Computed values

* Ba2SbO4 (space group I4/mmm): DFT-r2SCAN ⟨V_Bader⟩(Ba) 24.4 Å^3, ⟨V_Bader⟩(Sb) 11.6 Å^3, ⟨V_Bader⟩(O) 15.1 Å^3
* Tl3Cd2SbO6 (space group C2/m, #12): DFT-r2SCAN ⟨V_Bader⟩(Tl) 23.6 Å^3, ⟨V_Bader⟩(Cd) 14.9 Å^3, ⟨V_Bader⟩(Sb) 9.3 Å^3, ⟨V_Bader⟩(O) 13.0 Å^3
* AcAsO (space group Cmcm): DFT-r2SCAN ⟨V_Bader⟩(Ac) 23.1 Å^3, ⟨V_Bader⟩(As) 29.1 Å^3, ⟨V_Bader⟩(O) 14.4 Å^3
* Ba3Sr2Ca4 (space group C2/m): DFT-r2SCAN ⟨V_Bader⟩(Ba) 49.9 Å^3, ⟨V_Bader⟩(Sr) 51.6 Å^3, ⟨V_Bader⟩(Ca) 57.4 Å^3
* Ta5VMn4 (space group P4/mmm, #123): DFT-r2SCAN ⟨V_Bader⟩(Ta) 15.4 Å^3, ⟨V_Bader⟩(V) 12.2 Å^3, ⟨V_Bader⟩(Mn) 13.9 Å^3
* BaMoFeP2 (space group I-4m2, #119): DFT-r2SCAN ⟨V_Bader⟩(Ba) 25.6 Å^3, ⟨V_Bader⟩(Mo) 16.0 Å^3, ⟨V_Bader⟩(Fe) 12.6 Å^3, ⟨V_Bader⟩(P) 23.1 Å^3
* Pt9Cu2In (space group P4/mmm, #123): DFT-r2SCAN ⟨V_Bader⟩(Pt) 16.4 Å^3, ⟨V_Bader⟩(Cu) 10.0 Å^3, ⟨V_Bader⟩(In) 12.4 Å^3
* LuNiGe3 (space group Cmmm, #65): DFT-r2SCAN ⟨V_Bader⟩(Lu) 15.0 Å^3, ⟨V_Bader⟩(Ni) 14.0 Å^3, ⟨V_Bader⟩(Ge) 19.2 Å^3
* Y5RuGe2 (space group Pnma): DFT-r2SCAN ⟨V_Bader⟩(Y) 18.0 Å^3, ⟨V_Bader⟩(Ru) 36.2 Å^3, ⟨V_Bader⟩(Ge) 35.8 Å^3
* La2RuIr3Ge4 (space group P-4m2, #115): DFT-r2SCAN ⟨V_Bader⟩(La) 20.3 Å^3, ⟨V_Bader⟩(Ru) 18.8 Å^3, ⟨V_Bader⟩(Ir) 22.6 Å^3, ⟨V_Bader⟩(Ge) 15.0 Å^3
* V2Se (space group C2/m, #12): DFT-r2SCAN ⟨V_Bader⟩(V) 12.6 Å^3, ⟨V_Bader⟩(Se) 22.6 Å^3
* Na3CrH6 (space group R-3): DFT-r2SCAN ⟨V_Bader⟩(Na) 9.5 Å^3, ⟨V_Bader⟩(Cr) 11.4 Å^3, ⟨V_Bader⟩(H) 12.0 Å^3
* Mg4RhPtSi2 (space group P-6m2): DFT-r2SCAN ⟨V_Bader⟩(Mg) 6.2 Å^3, ⟨V_Bader⟩(Rh) 33.7 Å^3, ⟨V_Bader⟩(Pt) 35.3 Å^3, ⟨V_Bader⟩(Si) 20.0 Å^3
* MnNi4Ga (space group C2/m, #12): DFT-r2SCAN ⟨V_Bader⟩(Mn) 10.3 Å^3, ⟨V_Bader⟩(Ni) 11.6 Å^3, ⟨V_Bader⟩(Ga) 11.6 Å^3
* BiInO3 (space group Pna2_1, #33): DFT-r2SCAN ⟨V_Bader⟩(Bi) 18.5 Å^3, ⟨V_Bader⟩(In) 11.8 Å^3, ⟨V_Bader⟩(O) 13.5 Å^3
* NaBeInF4 (space group P2_1/m, #11): r2SCAN+rVV10 ⟨V_Bader⟩(Na) 7.6 Å^3, ⟨V_Bader⟩(Be) 1.3 Å^3, ⟨V_Bader⟩(In) 30.0 Å^3, ⟨V_Bader⟩(F) 15.2 Å^3